Calculated properties

compound, case, theory, remark, gamma-surface energy (GSFE) [mJ/m²]
the midpoint of the slip by 1/6[11-2] on (111) in a random fcc Cu0.25Pd0.75 alloy, without segregation, r2SCAN, not checked against measurements, 202
(111) generalized stacking fault at the midpoint of the 1/6[11-2] shear in an fcc Cu0.667Zn0.333 random solid solution, without segregation, RPBE on r²SCAN geometries, not checked against measurements, 111
the midpoint of the slip by 1/6[11-2] on (111) in a random fcc Cu0.917Pt0.083 alloy, without segregation, r2SCAN, not checked against measurements, 185
(111) generalized stacking fault at the midpoint of the 1/6[11-2] shear in an fcc Cu0.75Ni0.25 random solid solution, without segregation, PBEsol on r²SCAN geometries, not checked against measurements, 226
(111) generalized stacking fault at the midpoint of the 1/6[11-2] shear in an fcc Al0.917Li0.083 random solid solution, without segregation, PBEsol on r²SCAN geometries, not checked against measurements, 160
half-way point of a 1/3[1-100] shear on the (0001) plane of a random hcp Ru0.667Mo0.333 alloy, without segregation, PBEsol on r²SCAN geometries, not checked against measurements, 635
half-way point of a 1/3[1-100] shear on the (0001) plane of a random hcp Ti0.5Zr0.5 alloy, without segregation, PBEsol on r²SCAN geometries, not checked against measurements, 223
(111) generalized stacking fault at the midpoint of the 1/6[11-2] shear in an fcc Al0.833Mg0.167 random solid solution, without segregation, r2SCAN, not checked against measurements, 158